Simulation summary

Within HSE06, Na<sub>4</sub>CdAs<sub>2</sub>(11-20) in R-3m (film thickness 7.7 Å) is found to have a mean distance to the nearest neighbour of 2.717 Å, a distance between the film's outermost nuclei of 5.473 Å and a shortest distance between two atoms of 2.480 Å.

Within PBEsol, a neutral Hf vacancy (site 1 of 2) in ordered Hf<sub>0.75</sub>Zr<sub>0.25</sub>O<sub>2</sub> in I-42m (24-atom supercell) is found to have a theoretical widest gap near the Fermi level of 3.766 eV and a theoretical gap between filled and empty levels of 0.000 eV.

Within HSE12s, a neutral Zn vacancy (site 3 of 3) in Ba<sub>2</sub>Pt<sub>3</sub>PdZn<sub>4</sub> in P-4m2 (30-atom supercell) is found to have a density of states within about 0.4 eV of the Fermi level of 0.253 states/eV per atom.

A neutral Mo vacancy (next to 2 S, 2 Se and 2 Te) in a sheet of ordered MoS<sub>0.5</sub>SeTe<sub>0.5</sub> (36-atom supercell) was studied in r²SCAN, where its theoretical widest gap near the Fermi level equals 0.481 eV and its theoretical gap between filled and empty levels equals 0.000 eV.